DFT results

With DFT (PBEsol), we obtain for FeRuPd2 (P3m1, no. 156) a total magnetic moment per atom of 0.50 μB/atom.
With r2SCAN meta-GGA, we obtain for Zr3Ni4 (I4/mmm) a crystal density of 7.777 g/cm^3, an average nearest-neighbor distance of 2.640 Å, a length of lattice vector a of 3.280 Å, a lattice parameter c of 20.18 Å and an average distance from the Zr site to its first coordination shell of 2.938 Å.
Calculations on MoTlOCl4 (C2, no. 5) (+3% strain along the [001] axis, no transverse cell relaxation) with r2SCAN meta-GGA yield a total magnetic moment per atom of 0.14 μB/atom.
Calculations on W4Ag (I4/m, no. 87) with SevenNet-l3i5 (machine-learned potential) yield an elastic stiffness c44 of 112.8 GPa, a ν (Hill average) of 0.369, a longitudinal sound speed in the polycrystalline material of 4.519 km/s, a transverse sound velocity v_t of the polycrystalline aggregate of 2.056 km/s and a Θ_D (elastic) of 271.1 K.
With HSE06 hybrid DFT, we obtain for La3Ni2N3P2 (I4/mmm, no. 139) a ΔH_f of -1.28 eV atom⁻¹.
With HSE06 hybrid DFT, we obtain for CoNi4Al5 (P3m1, no. 156) (at a pressure of 2 GPa) a DOS near E_F (about ±0.2 eV) of 0.305 states/eV per atom, a degree of spin polarisation around E_F of -16.68 % and a maximum local spin moment of 1.806 Bohr magnetons.
Calculations on Pb2SnHg2Te5 (R3m) with r2SCAN meta-GGA yield a ΔH_f of -0.27 eV atom⁻¹.
With r2SCAN meta-GGA, we obtain for Al3LuSc2O9 (P3m1, no. 156) a mean atomic volume of 11.7 Å^3/atom.
Calculations on BaTeCl6 (C2) with HSE06 hybrid DFT yield a computed E_gap of 2.83 eV.
Calculations on CoC4N2H4I2 (Cmmm, no. 65) with rVV10 (remark: without LO-TO splitting) yield an ω_max(Γ) of 3170 cm^-1.
Calculations on MgMnSi (P4/nmm, no. 129) with DFT (PBEsol) yield a DOS near E_F (about ±0.2 eV) of 0.520 states/eV per atom, a degree of spin polarisation around E_F of -7.60 %, a G_VRH of 56.79 GPa, a Young's modulus (Voigt–Reuss–Hill average) of 143.8 GPa, an elastic stiffness c11 of 163.7 GPa and an elastic stiffness c12 of 91.82 GPa.
With vdW-DF2, we obtain for Co3Cu3Bi2 (Amm2, no. 38) a total magnetic moment per atom of 0.54 μB/atom.
Calculations on CuAuLi8 (I41/a) (-1% biaxial strain in the (001) plane) with r2SCAN meta-GGA yield a mean atomic volume of 15.8 Å^3/atom.
Calculations on C16H30Si2 (P-1) (at 1 GPa) with rVV10 yield a lowest q = 0 optical phonon frequency ν_opt (minus sign if imaginary) of 59.55 cm^-1.
Calculations on TiPt2Al5 (P2/m, no. 10) with rMS-RPBEl yield a mean atomic volume of 15.2 Å^3/atom.
Calculations on As3NbO7 (C222_1, no. 20) with DFT (PBEsol) yield a computed E_gap of 0.46 eV.
Calculations on MoNO5 (C2/c, no. 15) (at a pressure of 4 GPa) with DFT (PBEsol) yield a DOS near E_F (about ±0.4 eV) of 0.359 states/eV per atom, a degree of spin polarisation around E_F of 15.80 % and a maximum local spin moment of 0.536 Bohr magnetons.
With SCAN, we obtain for Si4CSn3 (Pmm2, no. 25) a computed E_gap of 0.00 eV.
Calculations on ZrTa3Pt2Ge4 (P1, no. 1) (P1 atomic arrangement with 44% mixed pairs) with HSE06 hybrid DFT (remark: doubtful: it includes the strain energy of another functional's geometry) yield a relative energy vs. Cm ordering of -3.481 meV/atom.
With DFT (PBEsol), we obtain for MnAlB (Cmmm, no. 65) (remark: without LO-TO splitting) an ω_max(Γ) of 954 cm^-1.
Calculations on CuAgB2S4 (I-4, no. 82) with RPA@r2SCAN yield a ΔH_f of -0.47 eV atom⁻¹.
Calculations on NiVSb2 (P6_3/mmc, no. 194) with PBEsol+DMFT yield a largest screened d-shell local moment in the paramagnetic phase of 0.635 Bohr magnetons, a largest instantaneous d-shell magnetic moment of 2.084 Bohr magnetons and a quasiparticle mass enhancement of 1.486.
With MACE-MPA-0 (machine-learned potential), we obtain for TaNb2Co8Al (R3m, no. 160) (-0.5% [0001] uniaxial strain) a mean atomic volume of 12.5 Å^3/atom.
Calculations on MgCuZn2Se4 (I-42m) (-2% uniaxial strain along [100]) with PET-OMat-S (machine-learned potential) yield a mean atomic volume of 23.6 Å^3/atom.
Calculations on Ni4Ru5Cu (P4/mmm, no. 123) with DFT (PBEsol) yield a mean atomic volume of 12.0 Å^3/atom.
With r2SCAN meta-GGA, we obtain for Mg6Pd2AlGa (Pmm2, no. 25) (-0.5% [010] uniaxial strain) a DOS near E_F (about ±0.2 eV) of 0.347 states/eV per atom and a σ_uniaxial (tensile > 0) of -0.338 GPa.
With r2SCAN meta-GGA, we obtain for CdBiAsO5 (P-1, no. 2) (+1.5% (001) biaxial strain) a strain energy per atom of 1.787 meV/atom and an average of the two in-plane principal stresses (tension taken as positive) of 1.554 GPa.
With r2SCAN meta-GGA, we obtain for NaCu2VS4 (P-42m, no. 111) (+1.2% [110] uniaxial strain) a mean atomic volume of 24.7 Å^3/atom.
Calculations on Na4UO5 (I4/m, no. 87) (+0.75% [001] uniaxial strain) with HSE06 hybrid DFT yield a computed E_gap of 4.11 eV.
With SCAN, we obtain for YScTe (P4/nmm, no. 129) a DOS near E_F (about ±0.2 eV) of 0.901 states/eV per atom.
With HSE06 hybrid DFT, we obtain for Pt3Co3Ni4 (P3m1) (remark: doubtful: it includes the strain energy of another functional's geometry) a ΔH_f of -0.09 eV atom⁻¹.
With WC, we obtain for GeSi5C2 (Pm) (remark: doubtful: it includes the strain energy of another functional's geometry) a ΔH_f of 0.31 eV atom⁻¹.